Formula & Symmetry & System & Method & Remark & Result \\
\hline
InMg8 & No. 139 & neutral Mg vacancy (VMg) (next to 1 In and 11 Mg), magnesium-rich, 27 atoms/cell & OFR2 & doubtful: it includes the strain energy of another functional's geometry & E_form 0.92 eV \\
AlCaPt2Si (100) & No. 129 & film 16.5 angstroms in thickness & r²SCAN & - & near-Fermi-level density of states (DOS, window half-width ≈ 0.2 eV) 0.483 states/eV per atom \\
KIrS2 & R3m & (11-20) surface, 12.9 Å film & r²SCAN & - & ionization potential 3.43 eV \\
Ag7Au2Ga2 (010) & No. 12 & film 4.0 angstroms in thickness & HSEsol & doubtful & near-Fermi-level density of states (DOS, window half-width ≈ 0.2 eV) 0.316 states/eV per atom \\
MoS3TaTe & No. 44 & neutral S vacancy (VS) (site 2 of 3), 24 atoms/cell & r²SCAN & doubtful: the cells may differ in a second way, such as a distortion that only some of them made, so their differences needn't come from the stated change & near-Fermi-level density of states (DOS, window half-width ≈ 0.4 eV) 0.384 states/eV per atom \\
AlIn3N3P (010) & No. 8 & film 10.7 angstroms in thickness & LAK & doubtful: it includes the strain energy of another functional's geometry & surface formation energy 1.15 J m-2 \\
B5PAs2Sb2 & Imm2 & - & PBEsol & without LO-TO splitting & highest optical phonon frequency at Γ 707 cm^-1 \\
ordered ZrPtSn0.25Ge0.25Si0.5 & No. 6 & - & MACE-MPA-0 (machine-learned potential) & - & average volume per atom 20.0 A^3/atom \\
Ca6Pd5Ag & Cmmm & - & SevenNet-0 (machine-learned potential) & - & average volume per atom 22.7 A^3/atom \\
Sc3HfAl8 & Cm & - & r²SCAN & - & unit cell dimension a 9.207 angstrom; b lattice parameter 5.316 angstrom; c lattice constant 9.213 angstrom \\
Al2Pt8Rh (100) & No. 12 & film 13.3 angstroms in thickness & HSE06 & - & calculated band gap 0.00 eV \\
N4Ti2VZr & No. 22 & neutral vanadium vacancy (Vac_V), vs. pure elements, 32 atoms/cell & PBEsol & - & E_form 1.40 eV \\
Fe3Ge & Pm-3m & Ta substituting for Fe, 1 in 24 & r2SCAN+rVV10 & - & near-Fermi-level density of states (DOS, window half-width ≈ 0.4 eV) 0.441 states/eV per atom; spin polarisation in the vicinity of the Fermi level -8.05 %; total magnetic moment per cell 59.36 μ_B; largest single-site spin moment (m_max) 2.804 μ_B \\
CoCuP2Sr2 (11-20) & No. 187 & film 7.8 angstroms in thickness & r²SCAN & - & ionization potential 2.93 eV \\
Ag2Cu5Ni & No. 160 & - & r2SCAN+rVV10 & - & near-Fermi-level density of states (DOS, window half-width ≈ 0.4 eV) 0.439 states/eV per atom; spin polarisation in the vicinity of the Fermi level -26.63 %; largest single-site spin moment (m_max) 0.447 μ_B \\
SSe2Sr3 & No. 71 & - & PBEsol & - & bulk modulus K 48 GPa \\